## MoZrGe2Sb2 (space group P4mm, #99)
r2SCAN meta-GGA results
remark: doubtful
electron-phonon resistivity at 300 K: 55.9 micro-ohm cm

## HfTi3C3N (space group Amm2, #38), same cell size and shape as Ti3NbC3N
GGA-PBEsol results
electron-phonon resistivity at 300 K: 12.9 micro-ohm cm

## SnMo2P (space group Pmn21, #31), same cell size and shape as Mo2AsP
r2SCAN meta-GGA results
electron-phonon resistivity at 300 K: 80.9 micro-ohm cm

## Ga2Sc6N (space group Fm-3m, #225), (001)-plane biaxial strain: -0.5%
r2SCAN meta-GGA results
electron-phonon resistivity at 300 K: 74.1 micro-ohm cm

## HfTaWMo (space group Pm), on the lattice of TiTaWMo
r2SCAN meta-GGA results
electron-phonon resistivity at 300 K: 14.9 micro-ohm cm

## ordered Ta0.5Nb0.5V2 (space group F-43m, #216)
GGA-PBEsol results
electron-phonon resistivity at 300 K: 92.6 micro-ohm cm

## Sc4HfCu (space group P4/mmm), on the lattice of Sc4HfAg
GGA-PBEsol results
electron-phonon resistivity at 300 K: 95.4 micro-ohm cm

## CoGaAl2 (space group Cmcm)
GGA-PBEsol results
electron-phonon resistivity at 300 K: 19.4 micro-ohm cm

## Ni2PtIrGe2 (space group P4mm, #99)
r2SCAN meta-GGA results
electron-phonon resistivity at 300 K: 35.6 micro-ohm cm

## Ti2CAs (space group P63/mmc, #194)
GGA-PBEsol results
electron-phonon resistivity at 300 K: 26.8 micro-ohm cm

## Zr3Nb2MoN6 (space group P3m1)
GGA-PBEsol results
electron-phonon resistivity at 300 K: 102.3 micro-ohm cm

## ordered Ta1.5Nb1.5Pt (space group R32, #155)
r2SCAN meta-GGA results
remark: doubtful
electron-phonon resistivity at 300 K: 222.6 micro-ohm cm

## InNiGe (space group F-43m, #216)
r2SCAN meta-GGA results
electron-phonon resistivity at 300 K: 10.7 micro-ohm cm

## Ga3Sr (space group R-3m, #166)
r2SCAN meta-GGA results
electron-phonon resistivity at 300 K: 32.1 micro-ohm cm

## SnAg3 (space group P63/mmc, #194)
r2SCAN meta-GGA results
electron-phonon resistivity at 300 K: 10.6 micro-ohm cm
measured: SnAg3 (Cu3Ti type (oP8), Pmmn): resistivity = 12.5 μΩ cm

## δ-SnAu
r2SCAN meta-GGA results
electron-phonon resistivity at 300 K: 11.9 micro-ohm cm
measured: resistivity = 11.1 μΩ cm (298 K)

## W2N (ditungsten nitride) (space group P63/mmc, #194)
GGA-PBEsol results
electron-phonon resistivity at 300 K: 21.8 micro-ohm cm
measured: W2N (β, Fm-3m): resistivity = 71 μΩ cm (298 K)

## Ir2Ta (space group Cmcm, #63)
GGA-PBEsol results
electron-phonon resistivity at 300 K: 35.4 micro-ohm cm

## Hf3VC4 (space group Pmmm)
GGA-PBEsol results
electron-phonon resistivity at 300 K: 60.6 micro-ohm cm

## VHfGe (space group P4/nmm, #129)
GGA-PBEsol results
electron-phonon resistivity at 300 K: 15.8 micro-ohm cm

## Ni4CaGeP2 (space group P4/mmm, #123)
GGA-PBEsol results
electron-phonon resistivity at 300 K: 18.9 micro-ohm cm

## Sc2NbB6 (space group P6/mmm)
GGA-PBEsol results
electron-phonon resistivity at 300 K: 7.8 micro-ohm cm

## Ti2CN (space group I41/amd, #141)
r2SCAN meta-GGA results
electron-phonon resistivity at 300 K: 14.8 micro-ohm cm

## In3CuNi2 (space group Cmmm, #65)
GGA-PBEsol results
electron-phonon resistivity at 300 K: 7.4 micro-ohm cm